First-principles data

Compound  Space group  Case  Functional  Result
trigonal CrCl6  P-31m  -  r²SCAN+SOC  density of states within about 0.2 eV of the Fermi energy 0.856 states/eV per atom; largest local spin magnetic moment μ_spin 2.274 Bohr magnetons; maximum absolute site-resolved orbital moment m_orb 0.019 Bohr magnetons
tetragonal BeHg4Se5  I-4  -0.8% biaxial strain in the (100) plane  PBEsol  mean atomic volume 25.8 Å3/atom
MgLaNi2Sb2  P-3m1  -  mBEEF  mean atomic volume 19.7 Å3/atom
orthorhombic LiNaTa2O6  Amm2  -  r²SCAN+rVV10  mean atomic volume 12.2 Å3/atom